- B1 N2 Sc1 (space group P4/mmm, no. 123): DFT (PBE) mean Fermi velocity ⟨v_F⟩ 4.568 10⁵ m/s, shear modulus (VRH average) 122.4 GPa, isotropic Young's modulus in the Voigt–Reuss–Hill (VRH) scheme 305.0 GPa, c11 431.7 GPa, c12 41.89 GPa, c13 132.2 GPa
- Mg2 Pd1 Zn1 (space group P4/mmm, no. 123), +1% uniaxial strain along [001]: DFT (PBEsol) (remark: doubtful) mean Fermi velocity ⟨v_F⟩ 9.406 10⁵ m/s
- Br1 Sb1 Zn2 (space group P3m1, no. 156): DFT (PBE) (remark: doubtful) mean Fermi velocity ⟨v_F⟩ 3.385 10⁵ m/s
- lithium auride (space group Pm3̄m, no. 221), on the lattice of LiHg: DFT (r2SCAN) (remark: doubtful) mean Fermi velocity ⟨v_F⟩ 11.47 10⁵ m/s
- B2 ScAl: DFT (LDA) (remark: doubtful) mean Fermi velocity ⟨v_F⟩ 4.382 10⁵ m/s
- aluminum antimonide (space group P4/mmm, no. 123), on the lattice of GaSb: WC (remark: doubtful) mean Fermi velocity ⟨v_F⟩ 9.710 10⁵ m/s
- Na1 Sb1 (space group P6₃/mmc, no. 194): DFT (PBEsol) (remark: doubtful) mean Fermi velocity ⟨v_F⟩ 3.684 10⁵ m/s
- ordered Si₀.₅Sn₀.₅ (space group R3̄m, no. 166): DFT (PBE) (remark: doubtful) mean Fermi velocity ⟨v_F⟩ 4.707 10⁵ m/s
- AgInO2 (space group P4/mmm): r2SCAN+D3(BJ) mean Fermi velocity ⟨v_F⟩ 2.284 10⁵ m/s
- TiS (space group P-6m2), +2% uniaxial strain along [0001], other dimensions held: DFT (PBEsol) mean Fermi velocity ⟨v_F⟩ 2.337 10⁵ m/s, E_strain 5.710 meV per atom, uniaxial stress (+ tensile, − compressive) 6.634 GPa
- InGaNSb (space group P3m1), +1% biaxial strain in the (0001) plane: DFT (PBEsol) (remark: doubtful) mean Fermi velocity ⟨v_F⟩ 3.951 10⁵ m/s
- fcc La (space group Fm-3m): DFT (PBEsol) mean Fermi velocity ⟨v_F⟩ 4.322 10⁵ m/s